First-principles data

CaAg2Sn (Pmmn) / DFT (PBEsol) / volume per atom 21.2 Å3/atom
Ca2MoO5 (No. 5), sodium incorporated on the calcium sublattice, 1/8 substitution / r2SCAN meta-GGA / total spin magnetic moment of the cell 1 μB / largest on-site spin moment 0.515 μB
L12 InPt3 (No. 221), yttrium incorporated on the indium sublattice, 25% Y doping / HSEsol / DOS within ~0.4 eV of E_F 0.535 states/eV per atom
CaPbTe2 (No. 123) / DFT (PBEsol) / shear modulus (VRH average) 23.80 GPa / E_VRH 60.29 GPa / stiffness matrix element C11 75.36 GPa / stiffness matrix element C12 44.05 GPa / stiffness matrix element C13 9.81 GPa / stiffness matrix element C33 109.8 GPa
Ag3Sn (No. 139), (100) surface plane, 6.3 Å thick layer / r2SCAN meta-GGA / DOS within ~0.2 eV of E_F 0.385 states/eV per atom
Br2F3Tl5 (No. 12) / r2SCAN meta-GGA / formation energy -1.52 eV per atom
Al3Ga4Sr2Zn (No. 115) / r²SCAN+rVV10 / DOS within ~0.4 eV of E_F 0.225 states/eV per atom
GaIn5Se2Te4 (No. 156) / HISS / DOS within ~0.4 eV of E_F 0.355 states/eV per atom